Computed values

Calculations on Mg2La2Sb2C (#139) with HSE yield an incompressibility of 58 GPa. Calculations on α-krypton difluoride (#139) with r2SCAN+rVV10 yield a volume of 17.3 A^3/atom.